Computed values

With DFT (LDA), we obtain for O3PbZr [P4mm, tetragonal] (remark: doubtful: it includes the strain energy of another functional's geometry) a total energy with respect to the Pm-3m structure of -40.75 meV per atom.